First-principles data

Formula & Case & Functional & Harmonic vibrational wavenumber [cm⁻¹] \\
\hline
2H-tungsten disulphide & H$_{\mathrm{i}}$-H$_{\mathrm{i}}$, 2H polytype, at the measured lattice, charge 0, C2h symmetry, local vibrational mode: the 2nd highest of 5, mainly a rattling of the whole H2 molecule & HSE06 & 739 \\